Calculated properties

clean Al(111), C atom (in CO; bonded to O, and to Al of the surface) of reacted CO2 (split into O (on Al) and CO (on Al)), coverage 0.91 per nm² by PBEsol ΔSCF on r2SCAN+rVV10 geometries (remark: not checked against measurements; other products may be lower) -> shift in C 1s core ionisation energy (binding energy plus adsorbate-free surface work function) relative to carbon attached to 2 O in CO2 gas -7.43 eV
β-PbF2(111) surface, reaction Pb* + 2 F* + pyridine(g) → Pb vacancy + PbF2(py)(g) (py = pyridine) at a top Pb atom (originally bonded to 7 F), 1.35 nm² cell by HSE06-D3(BJ)//r2SCAN+rVV10 (remark: not checked against measurements; the vacancy's form may be peculiar to r2SCAN+rVV10) -> energy of the overall reaction per atom removed 2.27 eV
product complex of the gas-phase oxygen transfer Rh(MeCp) + N2O → RhO(MeCp) + N2, triplet by ωB97M-V//ωB97X-D3(BJ) (remark: not checked against measurements) -> ΔH_298 with respect to the isolated reactants -234.6 kJ/mol
BiSbTe3 [#10], Re substitutional on Sb, an ordered alloy by DD-RSH-CAM (remark: this method missed its lab check) -> most positive stable charge 1 e, lowest stable net charge 0.00 e
HfAl2O5 glass, reaction Al-O + HCl → Al-Cl + H-O of one molecule with one Al-O bond, at one 1.99 Å bond picked for a low transition state, with the attacked Al bonded to 5 O, and the leaving O to 2 Al and 1 Hf at angles of 86° and 130° to the bond by r2SCAN on r2SCAN+rVV10 geometries (remark: the same calculation in r2SCAN+rVV10 missed its lab check on reaction energies; a learned potential made the glass; other bonds change too; the search is unsure in glasses with a metal; the molecule falls apart with no barrier) -> energy change on reaction, starting from the free gas and the gas-free glass (negative when favoured) 0.05 eV
an O vacancy near the interface of amorphous HfO2 on amorphous SiO2 (model 2), 5.3 Å into the amorphous SiO2 from interface 1, total charge 0, reaction: Si-Si + H2 → Si-H + H-Si by HISS (remark: one path at one site in one model; not checked against measurements) -> forward reaction barrier 1.98 eV, ETS − EFS 3.26 eV, energy of reaction (final minus initial state) -1.28 eV
Si3N4 [P31c], α-Si3N4-type structure, in shear on (11-20) along [0001], other stresses relaxed by HSE06 on r2SCAN geometries (remark: the same calculation in r2SCAN missed its lab check; the indices depend on the axes' setting, which may be turned 180° about c from the usual one) -> ideal shear strength (estimated at the r2SCAN peak strain) 32.1 GPa
amorphous In-Zn mixed oxide with a molar In-to-Zn ratio of 1:3, Zn atom (bonded to 4 O; 3.66 Å from the defect) at an O vacancy holding one H (charge -1; as H on metal; the missing O was bonded to 1 In and 3 Zn; nearest metals Zn at 1.5 Å, Zn at 1.9 Å, In at 2.2 Å, Zn at 2.7 Å and Zn at 2.9 Å) by r2SCAN (remark: not checked against measurements; a learned potential made the glass; it may ionize in a larger cell; metals trap two of the electrons, and in HSE06 such forms are almost never as stable as charge +1; without the cell's charged background, about 0.2 eV higher per unit of positive charge; with the core hole its sign may differ) -> initial-state Zn 1s core-level binding energy shift relative to the Zn average in the defect-free film 0.18 eV, ΔEB(Zn 1s, initial state) with respect to the same site in the defect-free cell 0.04 eV
a-InGaZnO (In:Ga:Zn = 10:1:1), O atom (neighbours Zn at 1.93 Å (which has 3 O), In at 2.03 Å (5 O), In at 2.11 Å (5 O); 3.52 Å from the defect) at an O vacancy holding one H (charge +1; as H on metal; the missing O was bonded to 3 In and 1 Zn; nearest metals In at 2.2 Å, In at 2.3 Å, Zn at 2.7 Å, In at 2.7 Å and Zn at 3.6 Å) by HSE06 on r2SCAN geometries (remark: such values missed their lab check; a learned potential made the glass) -> ¹⁷O quadrupole coupling constant (C_Q) 4.57 MHz, asymmetry parameter of the nuclear quadrupole interaction 0.44
O_i near the SiO2/Si0.5Ge0.5(001) interface, Si0.5Ge0.5 strained to Si, 0.8 Å into the Si0.5Ge0.5 from interface 2, bonded to 2 Si at charge 0, bonded to 2 Si at charge -2 by HSE06 (remark: one site in one model; one charge is only metastable; the defect moves or rebonds away from this site; not converged with the cell's size; its depth differs with its charge; this method missed its lab check) -> defect level (0/-2) above EV of a-SiO2 6.50 eV, E_CBM(a-SiO2) − ε(0/-2) 0.97 eV
4H-SiC [P63mc], Mo on Si's site, 4H polytype, charge -1, spin 3/2, on the quasi-cubic site of Si, about Cs symmetry, nucleus: Si with 4 C at 1.85 to 1.89 Å, 3.11 Å from the atom with the most spin, mean of 2 alike by PBEsol on HSE06 geometries (remark: the isotropic part lacks core polarization) -> ²⁹Si isotropic hf coupling (Axx + Ayy + Azz)/3 -27.7 MHz, anisotropic part b of the silicon-29 hyperfine interaction (where A∥ = a + 2b) -0.98 MHz
polar orthorhombic HfO2 (space group Pca2_1) with 6.25% of the cations replaced by La and 6.25% by Ta, (001) film at +2% biaxial strain, one quasi-random Hf28La2Ta2O64 cell, uniform polarization reversal with oxygen crossing the cation planes, through Pbcm by HSE06 on r2SCAN+rVV10 geometries (remark: not checked against measurements) -> ferroelectric switching barrier 201.2 meV per formula unit
monoclinic ZrO2 [P21/c], Sr on Zr's site next to interstitial H, in its lowest form at each charge by HSE06 (remark: the pair may not be bound; not checked against measurements) -> algebraically smallest eigenvalue of Pij, the elastic dipole tensor, in the -3 charge state with EF at the valence-band edge (positive if the crystal expands) 12.0 eV, middle eigenvalue of the elastic dipole tensor, charge state -3, EF at the valence band maximum (positive for lattice expansion) 18.5 eV, P1 in the -3 charge state for EF = Ev (elastic dipole principal values ordered P1 ≥ P2 ≥ P3, positive for dilatation of the crystal) 28.6 eV
aqueous cleavage of the Si-N bond of Si(OH)F2-NHSiH3 (a cluster model of silicon nitride) by the HO2⁻ anion with its O-O bond intact, 3 further explicit waters, etchant at 1 mol/L, associative path by DLPNO-CCSD(T)/CBS//B3LYP-D4 plus ωB97M-V/SMD solvation (remark: this method missed its lab check; the change with temperature is unreliable; a deeper minimum may come first, from which it would be higher; ωB97M-V's Si-N barriers are far below those from measured etch rates) -> lg(k/s⁻¹) per bond from Eyring theory at 80 °C and c(etchant) = 1 mol/L 5.6
amorphous In-Ga-Zn oxide (In:Ga:Zn = 5:1:6), Zn atom (bonded to 4 O; 3.57 Å from the defect) at an O vacancy holding two H (charge 0; as one H on metal and a hydroxyl; the missing O was bonded to 2 In and 1 Ga; nearest metals Ga at 1.9 Å, In at 2.3 Å, In at 2.5 Å, Zn at 3.2 Å and Zn at 3.8 Å) by r2SCAN (remark: such values missed their lab check; a learned potential made the glass; it may ionize in a larger cell) -> QCC C_Q for Zn-67 -19.0 MHz, asymmetry parameter of the nuclear quadrupole interaction 0.13
Ru(0001)-(2×2) with 0.25 ML of O in hcp sites, O atom (bonded to C and Si) of intact adsorbed (3-aminopropyl)triethoxysilane, coverage 0.57 per nm² by PBEsol ΔSCF on r2SCAN+rVV10 geometries (remark: its lab check passed, but had no case like this; the hole is probably overscreened in this small cell) -> O 1s core-level binding energy relative to EF (calibrated against one experimental peak) 532.76 eV